DFT results

Formula  Space group  Functional  Result
C12H12O2S  No. 1  r2SCAN+rVV10 shifted to the HSE06 gap  refractive index at 589 nm (nearly perpendicular to the ab plane) 1.75; refractive index at 589 nm (at 9° from b) 1.82; refractive index at 589 nm (nearly perpendicular to the bc plane) 1.92
beta-mercury(I) molybdate  -  r2SCAN+rVV10 shifted to the HSE06 gap  refractive index at 589 nm (at 50° from a) 2.28; refractive index at 589 nm (along b) 2.54; refractive index at 589 nm (at 39° from c) 2.56
Ac2TiVO6  No. 14  r2SCAN+U shifted to the HSE06 gap  refractive index at 589 nm (at 56° from a) 3.34; refractive index at 589 nm (at 25° from c) 3.47; refractive index at 589 nm (at 40° from b) 5.04
SiTe2 (silicon ditelluride)  No. 72  r2SCAN+rVV10 shifted to the HSE06 gap  refractive index at 589 nm (along a) 3.00; refractive index at 589 nm (along b) 3.13; refractive index at 589 nm (along c) 3.63